r2SCAN meta-GGA run on amorphous In-Ga-Zn oxide (In:Ga:Zn = 1:4:1), O atom (bonded to 2 Ga and 1 Zn; 3.34 Å from the defect) at an O vacancy (charge 0; the missing O was bonded to 1 In, 1 Ga and 2 Zn; nearest metals Zn at 1.7 Å, In at 1.7 Å, Zn at 1.8 Å, Ga at 2.4 Å and Ga at 3.6 Å) (remark: such values missed their lab check; a learned potential made the glass; the sign means little, as η is near 1) finished: ¹⁷O quadrupolar coupling constant C_Q = -3.65 MHz, asymmetry parameter of the nuclear quadrupole interaction = 0.92
PBEsol on HSE06 geometries run on monoclinic HfO2 (P21/c), Ta on Hf's site next to Zr on Hf's site, charge 0, spin 1/2, about C1 symmetry, nucleus: Zr with 7 O at 2.04 to 2.28 Å, part of the defect, 3.4 Å from the atom with the most spin finished: Voronoi spin population of the atom = 0.050 electrons